{"formula": "clean Rh(111)", "case": "band of the symmetric C-H stretch of CH3 bonded to Al (one mode per cell) at the reacting site before the step Cl* + AlMe2* → AlMe2Cl (earlier: AlMe2Cl monomer dissociates at its bond to Cl), 1.0 nm² cell", "xc": "rev-vdW-DF2", "remark": "such values missed their lab check in r2SCAN+rVV10", "harmonic vibrational frequency [cm-1]": 2930}
{"formula": "beta-Si3N4", "case": "complex of Mg incorporated on the Si sublattice and Ti incorporated on the Si sublattice (Mg_Si–Ti_Si), charge -1, C1 symmetry, local vibrational mode: the 4th highest of 4, mostly of atoms other than the defect's Mg, in a phonon gap", "xc": "r2SCAN meta-GGA", "remark": "its lab check passed, but had no case like this; may lie within the host's longitudinal optical band", "harmonic frequency [cm-1]": 754}
{"formula": "pristine Si(001)(2×1)", "case": "band of the symmetric Ge-H stretch of GeH2 bonded to two Ge (one mode per cell) at the reacting site after the step Ge2H6(g) → Ge2H5* + H* (at the two atoms of one dimer (bare Ge and bare Ge)), 2.4 nm² cell", "xc": "DFT (PBEsol)", "remark": "the product may have lower forms", "harmonic vibrational frequency [cm-1]": 2041}
{"formula": "bare amorphous InGaZnO4", "case": "band of the Al-C stretch of CH3 bonded to Al (one mode per cell) at the reacting site before the step AlMe2* → AlMe* + Me* (earlier: AlMe3 monomer dissociates at its bond to Me), 1.2 nm² cell", "xc": "r²SCAN+rVV10", "remark": "such values missed their lab check in r2SCAN+rVV10; one small patch, and a learned potential made the glass", "harmonic vibrational frequency [cm-1]": 558}
{"formula": "α-cristobalite SiO2(101) with 4.9 single silanols per nm²", "case": "band of the Si-O stretch of OH bonded to Hf and Si (one mode per cell) at the reacting site before the step O-HfCl3* + H2O2 → O-HfCl2(OOH)* + HCl (earlier: HfCl4 binds at O-H and loses Cl as HCl), 1.6 nm² cell", "xc": "DFT (PBEsol)", "remark": "such values missed their lab check in r2SCAN+rVV10; less sure, as it couples to atoms that were held", "harmonic vibrational frequency [cm-1]": 807}
{"formula": "monoclinic ZrO2", "sg": "P21/c", "case": "C on O's site next to N on O's site, charge +2, at a 3-fold site of O, C1 symmetry, local vibrational mode: the only one, mainly a stretch of N-C", "xc": "RPBE at r²SCAN's lattice", "remark": "its lab check passed, but had no case like this", "harmonic frequency [cm-1]": 1701}
{"formula": "bare Ag(111)", "case": "band of the antisymmetric C-H stretch of CH3 bonded to N (4 modes per cell) at the reacting site after the step SiMe3(NMe2) → SiMe3* + NMe2*, 1.2 nm² cell", "xc": "rev-vdW-DF2", "remark": "such values missed their lab check in r2SCAN+rVV10; the product may have lower forms", "intensity-weighted average harmonic wavenumber [cm-1]": 2906}
{"formula": "4H-SiC(0001), with one OH on each top Si atom", "case": "band of the rock of CH3 bonded to N (the higher in wavenumber of 2 such; 3 modes per cell) at the reacting site after the step O-H* + Hf(NMe2)4 → O-Hf(NMe2)3* + HNMe2, 1.0 nm² cell", "xc": "r²SCAN+rVV10", "remark": "an idealized termination; the product may have lower forms", "intensity-weighted average harmonic wavenumber [cm-1]": 1266}